Simulation summary

1. rhombohedral aluminum carbide, substitutional Ir on the Al site (IrAl) (4-fold site), 1 in 36: r²SCAN substitution energy 4.17 eV
2. RuSrGe3 in #107, substitutional Cu on the Ru site (CuRu), 1 in 5: HSE06 (remark: doubtful: it includes the strain energy of another functional's geometry) substitution energy 0.30 eV
3. Cd2SSe in #115, substitutional Te on the Se site (TeSe), 1 in 8: r²SCAN substitution energy 0.55 eV
4. PbHgNaSb in #216, substitutional Sn on the Sb site (SnSb), 1 in 8: OFR2 (remark: doubtful) substitution energy 0.45 eV
5. MoMgN2 in #194, substitutional W on the Mo site (WMo), 1 in 8: r2SCAN-L substitution energy -0.02 eV
6. PdAl in P213, As substituting for Al, 1 in 16: rVV10 (remark: doubtful: it includes the strain energy of another functional's geometry) substitution energy 1.37 eV
7. TiTa2Si2C5 in #156, substitutional B on the C site (BC) (next to 4 Si), 1 in 15: MACE-MPA-0 (machine-learned potential) substitution energy 1.42 eV
8. BiCr4Se8 in #166, substitutional Al on the Cr site (AlCr) (site 1 of 2), 1 in 8: PET-OMat-S (machine-learned potential) substitution energy -0.77 eV
9. In6Ag2Au5Sb2 in #1, substitutional Pb on the In site (PbIn) (site 4 of 6), 1 in 12: HSE06 substitution energy 0.41 eV
10. silicon-III, Cr substitutional (CrSi), 1 in 64: LDA (remark: doubtful: it includes the strain energy of another functional's geometry) substitution energy 1.89 eV
11. roquesite (copper indium sulfide), substitutional As on the In site (AsIn), 1 in 8: PBEsol substitution energy 1.99 eV
12. Zr5Ga4 in P63/mcm, Pb substituting for Ga (8-fold site), 1 in 16: r²SCAN substitution energy 1.64 eV
13. Ba5Nb4O15 in P-3m1, Sn substituting for Nb (6-fold site), 1 in 4: r²SCAN substitution energy 6.45 eV
14. ZnHg3S4 in #215, substitutional Cd on the Zn site (CdZn), 1 in 4: rVV10 (remark: doubtful: it includes the strain energy of another functional's geometry) substitution energy 0.35 eV
15. SnSiO4 in #65, substitutional Bi on the Si site (BiSi), 1 in 4: PET-OMat-S (machine-learned potential) substitution energy 5.57 eV
16. Cs3RbBr4 in I4/mmm, K substituting for Rb, 1 in 5: LDA (remark: doubtful: it includes the strain energy of another functional's geometry) substitution energy 0.11 eV
17. In2Pt9Mo in #123, substitutional Cu on the Pt site (CuPt) (site 3 of 4), 1 in 18: OFR2 (remark: doubtful: it includes the strain energy of another functional's geometry) substitution energy 0.29 eV
18. PtBiSe in P213, Sb substituting for Bi, 1 in 8: vdW-DF-cx (remark: doubtful: it includes the strain energy of another functional's geometry) substitution energy -0.22 eV
19. Cu4O3 in #141, substitutional As on the O site (AsO) (site 1 of 2), 1 in 12: PBEsol (remark: doubtful: it relaxed to a cell whose proportions differ from the given one's by over 8%) substitution energy 3.25 eV
20. Zn2Au3Ti in #123, substitutional Cu on the Zn site (CuZn), 1 in 8: PBEsol substitution energy 0.36 eV
21. Ni3RuLa2Si4 in #115, substitutional Fe on the Ru site (FeRu), 1 in 4: AM05 (remark: doubtful: it includes the strain energy of another functional's geometry) substitution energy 0.65 eV
22. Sr4PBiO in #107, substitutional Sb on the Bi site (SbBi), 1 in 5: r2SCAN+rVV10 (remark: doubtful: it includes the strain energy of another functional's geometry) substitution energy -0.40 eV
23. Bi2InSb3Te9 in P3m1, Sn substituting for Bi (site 1 of 2), 1 in 6: rVV10 substitution energy 0.17 eV
24. Ag3Cu3Al in R3m, Pd substituting for Ag (site 3 of 3), 1 in 12: BEEF-vdW (remark: doubtful: it includes the strain energy of another functional's geometry) substitution energy -0.50 eV